First-principles data

With rev-vdW-DF2, we obtain for a bilayer of α-In2Se3-type Ga2S3 (fourfold side down) on α-In2Se3-type Ga2S3 (fourfold side up) in AcBbA CbBaC stacking (anion positions in capital letters, lowest atomic plane first) (remark: not checked against measurements) an interlayer C-mode frequency (rigid-layer approximation) of 15.9 cm⁻¹ and a rigid-layer breathing mode frequency of 27.4 cm⁻¹.
Calculations on an antiparallel bilayer of MoS2 in AbA BaB stacking (anion positions in capital letters, lowest atomic plane first) with optB86b-vdW (remark: not checked against measurements) yield an interlayer C-mode frequency (rigid-layer approximation) of 21.8 cm⁻¹ and a rigid-layer breathing mode frequency of 38.0 cm⁻¹.
With rev-vdW-DF2, we obtain for a bilayer of MoSSe (Se-Mo-S from the bottom) on MoSSe (S-Mo-Se from the bottom) in AbA BaB stacking (sites lettered from the bottom, anions in capitals) (remark: not checked against measurements) an interlayer C-mode frequency (rigid-layer approximation) of 20.6 cm⁻¹ and a rigid-layer breathing mode frequency of 33.8 cm⁻¹.